formula; system; method; remark; core-level Rh 3d5/2 binding energy (from the Fermi level, calibrated to one measured line) [eV]; core-level Rh 3d5/2 binding-energy shift (relative to the substrate's own line) [eV]
bare Rh(111); "surface Rh atom (bonded to H and 9 Rh; level with the adsorbate-free surface's top heavy atom; one of 3 alike) beside the adsorbed product of the step OH* → O* + H* (earlier: OH is adsorbed alone), coverage 1.01 per nm²"; RPBE ΔSCF on r2SCAN+rVV10 geometries; the product may have lower forms; 306.81; -0.41